Simulation summary

r2SCAN gives Heusler Pd2HfAl in Fm-3m (remark: not checked against measurements; the lattice has imaginary phonons at 295 K in one or more functionals) a ρλ at constant λ of 11.1 ×10⁻¹⁶ Ω m².
HSE06 gives SrAu3In3 in Pmmn (r2SCAN-relaxed structure, a < b < c) a resistivity–mean free path product for transport along a, constant-λ approximation of 14.1 ×10⁻¹⁶ Ω m², a ρλ along the b axis at constant λ of 18.5 ×10⁻¹⁶ Ω m², a ρ₀λ product along c (constant mean free path approximation) of 24.6 ×10⁻¹⁶ Ω m² and a ratio λ/⟨σ⟩ of mean free path to direction-averaged conductivity (constant λ) of 18.1 ×10⁻¹⁶ Ω m².
PBEsol gives La2Ni2In in P4/mbm (r2SCAN structure) a resistivity–mean free path product for transport along a, constant-λ approximation of 17.9 ×10⁻¹⁶ Ω m², a ρ₀λ product along c (constant mean free path approximation) of 13.5 ×10⁻¹⁶ Ω m² and a ratio λ/⟨σ⟩ of mean free path to direction-averaged conductivity (constant λ) of 16.1 ×10⁻¹⁶ Ω m².
HSE06 predicts that hcp Mg in P63/mmc (cell and coordinates from the r²SCAN meta-GGA) has a resistivity–mean free path product for transport along a, constant-λ approximation of 10.7 ×10⁻¹⁶ Ω m², a ρ₀λ product along c (constant mean free path approximation) of 9.33 ×10⁻¹⁶ Ω m² and a ratio λ/⟨σ⟩ of mean free path to direction-averaged conductivity (constant λ) of 10.2 ×10⁻¹⁶ Ω m².
HSE06 predicts that Zr3Cu4Si6 in I4/mmm (cell and coordinates from the r²SCAN meta-GGA) has a resistivity–mean free path product for transport along a, constant-λ approximation of 19.1 ×10⁻¹⁶ Ω m², a ρ₀λ product along c (constant mean free path approximation) of 55.4 ×10⁻¹⁶ Ω m² and a ratio λ/⟨σ⟩ of mean free path to direction-averaged conductivity (constant λ) of 24.5 ×10⁻¹⁶ Ω m².
HSE06 predicts that YNiGa in Pnma (crystal structure from r2SCAN, cell edges b, a, c in order of increasing length) has a resistivity–mean free path product for transport along a, constant-λ approximation of 15.0 ×10⁻¹⁶ Ω m², a ρλ along the b axis at constant λ of 13.3 ×10⁻¹⁶ Ω m², a ρ₀λ product along c (constant mean free path approximation) of 24.1 ×10⁻¹⁶ Ω m² and a ratio λ/⟨σ⟩ of mean free path to direction-averaged conductivity (constant λ) of 16.4 ×10⁻¹⁶ Ω m².
HSE06 predicts that TaRhP in Pnma (crystal structure from r2SCAN, cell edges b, a, c in order of increasing length) has a resistivity–mean free path product for transport along a, constant-λ approximation of 17.3 ×10⁻¹⁶ Ω m², a ρλ along the b axis at constant λ of 15.9 ×10⁻¹⁶ Ω m², a ρ₀λ product along c (constant mean free path approximation) of 16.5 ×10⁻¹⁶ Ω m² and a ratio λ/⟨σ⟩ of mean free path to direction-averaged conductivity (constant λ) of 16.6 ×10⁻¹⁶ Ω m².
TASK gives epsilon-Au3In (with lattice parameters ordered a < b) (remark: not checked against measurements) a resistivity–mean free path product for transport along a, constant-λ approximation of 8.39 ×10⁻¹⁶ Ω m², a ρλ along the b axis at constant λ of 9.24 ×10⁻¹⁶ Ω m², a ρ₀λ product along c (constant mean free path approximation) of 10.6 ×10⁻¹⁶ Ω m² and a (ρ₀λ)_avg, average over transport directions, constant mean free path of 9.34 ×10⁻¹⁶ Ω m².
LAK predicts that SrSn3 in R-3m (cell and coordinates from the r²SCAN meta-GGA) has a resistivity–mean free path product for transport along a, constant-λ approximation of 28.2 ×10⁻¹⁶ Ω m², a ρ₀λ product along c (constant mean free path approximation) of 27.4 ×10⁻¹⁶ Ω m² and a ratio λ/⟨σ⟩ of mean free path to direction-averaged conductivity (constant λ) of 28.0 ×10⁻¹⁶ Ω m².
PBEsol predicts that Mg3Au in P63cm (cell and coordinates from the r²SCAN meta-GGA) has a resistivity–mean free path product for transport along a, constant-λ approximation of 14.3 ×10⁻¹⁶ Ω m², a ρ₀λ product along c (constant mean free path approximation) of 19.9 ×10⁻¹⁶ Ω m² and a ratio λ/⟨σ⟩ of mean free path to direction-averaged conductivity (constant λ) of 15.8 ×10⁻¹⁶ Ω m².
r2SCAN with spin–orbit coupling predicts that PdP3 in Im-3 (r2SCAN structure) has a ρλ at constant λ of 25.2 ×10⁻¹⁶ Ω m².
r2SCAN predicts that La3Sn5 in Cmcm (crystal structure from r2SCAN, cell edges b, a, c in order of increasing length) has a resistivity–mean free path product for transport along a, constant-λ approximation of 30.3 ×10⁻¹⁶ Ω m², a ρλ along the b axis at constant λ of 33.2 ×10⁻¹⁶ Ω m², a ρ₀λ product along c (constant mean free path approximation) of 21.2 ×10⁻¹⁶ Ω m² and a ratio λ/⟨σ⟩ of mean free path to direction-averaged conductivity (constant λ) of 27.2 ×10⁻¹⁶ Ω m².